Formula; System; Method; ∫(ρ↑ − ρ↓) dV over the atom's Voronoi cell [electrons]
Si; C_i, charge +1, spin 1/2, about C2v symmetry, nucleus: Si with 4 Si at 2.35 to 2.36 Å, 7.02 Å from the atom with the most spin, mean of 4 alike; r2SCAN on HSE06 geometries; 0.006